{"compound": "InGeSiAs", "space_group": "I212121", "method": "an optimally tuned hybrid (PBE-based)", "tuned share of exact exchange at short range [%]": 26.1, "spread of the Wannier function that it's tuned on [Å²]": 2.77}
{"compound": "anorpiment (As2S3)", "method": "an optimally tuned hybrid (PBE-based)", "tuned share of exact exchange at short range [%]": 25.0, "spread of the Wannier function that it's tuned on [Å²]": 2.19}
{"compound": "W6Zn10Mg10ON24Te", "space_group": "P3", "method": "an optimally tuned hybrid (PBE-based)", "tuned share of exact exchange at short range [%]": 33.4, "spread of the Wannier function that it's tuned on [Å²]": 2.86}
{"compound": "AgPS3", "space_group": "C2/m", "method": "an optimally tuned hybrid (PBE-based)", "tuned share of exact exchange at short range [%]": 27.8, "spread of the Wannier function that it's tuned on [Å²]": 2.21}